Calculated properties

1. reaction Si₂H₆* + Cl* → SiH₃SiH₂* + HCl* on Ni/Si-terminated NiSi(010) (axes b < a < c): harmonic transition-state theory on r2SCAN+rVV10//rev-vdW-DF2 (remark: the same calculation in rev-vdW-DF2 missed its lab check on barriers; an adsorbate has partly split; the barrier may be far too high, as the path may not begin at the reactant's lowest pose) log10 of the forward rate constant in s⁻¹ (200 °C, per site at unit coverages) 0.0, log10 of the forward rate constant in s⁻¹ (300 °C, per site at unit coverages) 2.3, log10 of the forward rate constant in s⁻¹ (400 °C, per site at unit coverages) 3.9
2. CH₃CHCH₂(ads) → CH₂CHCH₂(ads) + H(ads) on the Ir(100) surface: harmonic transition-state theory on r2SCAN+rVV10//rev-vdW-DF2 (remark: the same calculation in rev-vdW-DF2 missed its lab check on barriers) log10 of the forward rate constant in s⁻¹ (200 °C) 10.7, log10 of the forward rate constant in s⁻¹ (300 °C) 11.0, log10 of the forward rate constant in s⁻¹ (400 °C) 11.2, log10 of the backward rate constant in s⁻¹ (300 °C, per site at unit coverages) 4.7, log10 of the reaction probability per collision from the gas (300 °C) 0.0